Calculations on Ag3Li3SbAs (space group P3m1, #156) with DFT-PBEsol yield a DOS within ~0.2 eV of E_F of 0.087 states/eV per atom.
With revPBE+D3(BJ), we obtain for rock-salt CdO a DOS within ~0.2 eV of E_F of 0.038 states/eV per atom.
Calculations on NiCoPd (space group P-6m2, #187) with revTPSS yield a DOS within ~0.2 eV of E_F of 1.123 states/eV per atom, a Fermi velocity averaged over the Fermi surface of 2.486 10⁵ m/s, a spin polarisation near the Fermi level of -75.20 % and a max. atomic spin moment m_s of 2.015 μ_B.
Calculations on SnHfS2Te2 (space group P3m1, #156) (biaxial ε_∥ = -0.5%, (0001) plane) with optB88-vdW yield a DOS within ~0.2 eV of E_F of 0.279 states/eV per atom.